According to rev-vdW-DF2, ordered In0.75Ga0.25Se (P3m1) (+1% biaxial strain in the (0001) plane) has an a of 4.023 angstrom, a cell length c of 16.62 angstrom, a density of 5.203 g/cm³, a mean nearest-neighbour (NN) spacing of 2.636 angstrom, a d_min(In–first shell) of 2.640 angstrom and a longest In bond length in the first coordination shell of 2.804 angstrom.
At the DFT-r2SCAN level, Ge1 Si3 Sn2 (Imm2) shows an a of 4.099 angstrom, a unit cell dimension b of 4.129 angstrom, a cell length c of 17.69 angstrom, a density of 4.374 g/cm³, a mean nearest-neighbour (NN) spacing of 2.481 angstrom and a d_min(Ge–first shell) of 2.444 angstrom.